We ran hybrid DFT (HSE06) on SeS (selenium monosulfide) (Fddd) and found that its calculated E$_{g}$ is 2.01 eV.
We ran DFT (r2SCAN) on FrSc5S8 (C2/m) and found that its calculated E$_{g}$ is 1.86 eV.
When MgBr$_{6}$ (P$\bar{1}$) is calculated with hybrid DFT (HSE06), the calculated E$_{g}$ is 2.52 eV.
When La$_{5}$Al$_{2}$Se$_{2}$ (Cmce) is calculated with r2SCAN+rVV10, the calculated E$_{g}$ is 0.00 eV.